Computed values

At the r2SCAN+rVV10 level, a Cd dopant on a Fe site (CdFe) in CuAl2-type Fe2B (1 of 16 replaced) (remark: doubtful: it includes the strain energy of another functional's geometry) shows a substitution energy E_sub of 2.78 eV.
According to MACE-MPA-0 (machine-learned potential), a Mo dopant on a Pt site (MoPt) in L12 CoPt3 (1 of 24 replaced) has a substitution energy E_sub of -0.47 eV.
According to HSE06, a Mo dopant on a Ti site (MoTi) (5-fold site) in N3 Ti4 (space group Cmmm, no. 65) (1 of 16 replaced) has a substitution energy E_sub of 2.64 eV.
At the LDA level, a Sn dopant on a Ge site (SnGe) (site 1 of 2) in Ge1 S2 (space group Fdd2, no. 43) (1 of 12 replaced) (remark: doubtful: it includes the strain energy of another functional's geometry) shows a substitution energy E_sub of 0.02 eV.